[r²SCAN+rVV10 with HSE06 band edges] AlP(110) [F-43m]/CaNb2O6(010) [Pbcn] interface: valence offset (film less substrate) = 3.68 eV, conduction offset (film less substrate) = 0.66 eV
[r²SCAN+rVV10 with HSE06 band edges] IrF3(0001) [R-3c]/GaAsO4(0001) [P3121] interface: valence offset (film less substrate) = 2.86 eV, conduction offset (film less substrate) = 0.78 eV
[r²SCAN+rVV10 with HSE06 band edges] I4mm BaSrTi2O6(100) [perovskite (110)] on Pnma GeSe(001): valence offset (film less substrate) = -2.66 eV, conduction offset (film less substrate) = -0.68 eV
[r²SCAN+rVV10 with HSE06 band edges] Gd3NbO7(100) [Cmcm]/La2Hf2O7(110) [Fd-3m] interface (remark: 4f levels left out): valence offset (film less substrate) = 0.23 eV, conduction offset (film less substrate) = -1.42 eV
[r²SCAN+rVV10 with HSE06 band edges] Pmn21 Cu3AsS4(010) on P21/m V2O5(001): valence offset (film less substrate) = 1.93 eV, conduction offset (film less substrate) = 0.07 eV
[r²SCAN+rVV10 with HSE06 band edges] BaCu2O2(100) [I41/amd]/SiSe2(100) [Ibam] interface: valence offset (film less substrate) = 1.59 eV, conduction offset (film less substrate) = 1.51 eV
[r²SCAN+rVV10] F-43m InSb(100) on P-4m2 HgCdTe2(001) [zincblende (100)] (remark: not checked against measurements): valence offset (film less substrate) = 0.17 eV, conduction offset (film less substrate) = 0.00 eV
[r²SCAN+rVV10 with HSE06 band edges] R3m InSe(0001) on I-42d CuInSe2(101): valence offset (film less substrate) = -0.03 eV, conduction offset (film less substrate) = 0.35 eV
[r²SCAN+rVV10 with HSE06 band edges] GaGeTe(0001) [R-3m]/Cu2S(102) [P43212] interface: valence offset (film less substrate) = 0.12 eV, conduction offset (film less substrate) = -0.40 eV
[r²SCAN+rVV10 with HSE06 band edges] ZnSe(110) [F-43m]/GdTaO4(001) [P2/c] interface (remark: 4f levels left out): valence offset (film less substrate) = 2.82 eV, conduction offset (film less substrate) = -0.44 eV
[HSE06] ZnSe(110) [F-43m]/ZnSnP2(110) [I-42d] interface (remark: not checked against measurements): valence offset (film less substrate) = -0.58 eV, conduction offset (film less substrate) = 0.04 eV
[r²SCAN+rVV10 with HSE06 band edges] Cu2MgSiSe4(010) [Pmn21]/BiS2(10-1) [C2/m] interface: valence offset (film less substrate) = 0.53 eV
[r²SCAN+rVV10 with HSE06 band edges] Te(10-10) [P3121]/KBr(100) [Fm-3m] interface: valence offset (film less substrate) = 2.24 eV, conduction offset (film less substrate) = -2.86 eV
[r²SCAN+rVV10 with HSE06 band edges] TaON(100) [P21/c]/ZrO2(110) [Fm-3m] interface: valence offset (film less substrate) = -0.55 eV, conduction offset (film less substrate) = -2.47 eV
[r²SCAN+rVV10 with HSE06 band edges] Y3GaO6(110) [Cmc21]/GeO2(100) [P42/mnm] interface: valence offset (film less substrate) = 0.35 eV, conduction offset (film less substrate) = 2.04 eV
[r²SCAN+rVV10 with HSE06 band edges] Sr2Si(001) [Pnma]/InGaP2(001) [P-4m2] [zincblende (100)] interface: valence offset (film less substrate) = 0.37 eV, conduction offset (film less substrate) = -0.62 eV
[r²SCAN+rVV10 with HSE06 band edges] Sr3V2O8(0001) [R-3m]/Ga2O3(01-12) [R-3c] interface: valence offset (film less substrate) = -0.32 eV, conduction offset (film less substrate) = 0.28 eV
[r²SCAN+rVV10 with HSE06 band edges] AgGaS2(101) [I-42d]/CuGaSe2(101) [I-42d] interface (remark: not checked against measurements): valence offset (film less substrate) = -0.83 eV, conduction offset (film less substrate) = 0.08 eV
[r²SCAN+rVV10] ZnSnAs2(100) [I-42d]/Ge(100) [Fd-3m] interface, lattice match 3 (remark: this method missed its lab check): valence offset (film less substrate) = -0.25 eV, conduction offset (film less substrate) = -0.34 eV
[r²SCAN+rVV10 with HSE06 band edges] Ga2O3(0001) [R-3c]/InF3(0001) [R-3c] interface: valence offset (film less substrate) = 2.76 eV, conduction offset (film less substrate) = 0.96 eV
[r²SCAN+rVV10 with HSE06 band edges] R-3m GeSb2Te4(0001) on I222 Ag2BaSnSe4(010): valence offset (film less substrate) = 0.37 eV
[r²SCAN+rVV10 with HSE06 band edges] Al2O3(100) [C2/m]/Zn3P2(001) [P42/nmc] interface: valence offset (film less substrate) = -5.53 eV, conduction offset (film less substrate) = -0.06 eV
[r²SCAN+rVV10 with HSE06 band edges] Sr3BiN(110) [Pm-3m]/NdAlO3(11-20) [R-3c] interface (remark: 4f levels left out): valence offset (film less substrate) = 5.15 eV, conduction offset (film less substrate) = 0.20 eV
[r²SCAN+rVV10 with HSE06 band edges] TiO2(101) [I41/amd]/Ba3W2O9(01-12) [R-3c] interface: valence offset (film less substrate) = -0.21 eV, conduction offset (film less substrate) = -1.54 eV